ABC-type thermal ALD of Ru on Ru(0001) (A = Ru(acac)3, B = NH₃, C = H₂), doses: 10 Pa for 2 s then 100 Pa for 10 s then 100 Pa for 10 s, with 5 s purges, acac: acetylacetonate by a mean-field microkinetic model on r2SCAN+rVV10//rev-vdW-DF2 (worse than guessing on published processes) (remark: this model missed its lab check; the model has no sink for the precursor's carbon, so any that stays limits growth; no sign that the precursor is stable) -> ALD process window, max. temperature (50–400 °C scanned) 400 °C
Rh growth on Rh(111) by thermal ALD with the Rh(C₂H₄)₂(acac)–HI–H₂ pulsing sequence, doses: 10 Pa for 2 s then 100 Pa for 10 s then 100 Pa for 10 s, with 5 s purges, acac: acetylacetonate by a mean-field microkinetic model on optB88-vdW//rev-vdW-DF2 (worse than guessing on published processes) (remark: this model missed its lab check; the model has no sink for the precursor's carbon, so any that stays limits growth; no sign that the precursor is stable) -> ALD process window, max. temperature (50–400 °C scanned) 400 °C